DFT results

Within DFT-HSE06, AlRuBi2O6 (P4/mmm, No. 123) (at 8 GPa) is found to have a magnetic moment of 0.12 μB per atom. Within DFT-PBEsol, AuNi4Co2Fe (Pmm2, No. 25) (+2% biaxial strain in (100), no Poisson relaxation) is found to have a density of states within about 0.2 eV of the Fermi level of 1.062 states/eV per atom, a spin polarisation near the Fermi level of -68.99 %, a largest spin moment on one atom of 2.735 μB, an energy relative to the unstrained cell of 11.88 meV/atom and a mean in-plane stress, positive in tension of 8.199 GPa. Within DFT-PBEsol, Gd2GaAlO6 (C2/m) is found to have a formation energy of -2.94 eV per atom. Within DFT (LDA), Al4YBN6 (P3m1, No. 156) (at 6 GPa) is found to have a hole mass (harmonic mean over directions) of 1.017 m_e. mohite (dicopper tin trisulfide) (uniaxial [010] strain of -1.6%) was studied in DFT (LDA), where its energy relative to the unstrained cell equals 1.347 meV/atom and its uniaxial stress, positive in tension equals -1.405 GPa. CSi3O8 (Cmmm) was studied in DFT-PBE (remark: without LO-TO splitting), where its highest zone-center phonon equals 932 cm⁻¹. SnSi3 (R3m) was studied in GFN1-xTB (tight binding) (remark: without LO-TO splitting), where its highest zone-center phonon equals 457 cm⁻¹. CoNiCuIn (F-43m) was studied in DFT-PBEsol, where its magnetic moment equals 0.34 μB per atom.